r2SCAN-D4//ωB97X-D3(BJ) gives the gas-phase dissociative ionization e⁻ + WHEt5 → WHEt4 + C2H5⁺ + 2 e⁻ (remark: not checked against measurements) a thermodynamic threshold (T = 0 K) of 9.67 eV.

PBE0-D3(BJ)//ωB97X-D3(BJ) gives the gas-phase dissociative ionization e⁻ + Co(MeCp)(C4H6) → Co(C4H6)⁺ + MeCp + 2 e⁻ (ligand: butadiene) (remark: not checked against measurements) a thermodynamic threshold (T = 0 K) of 10.02 eV.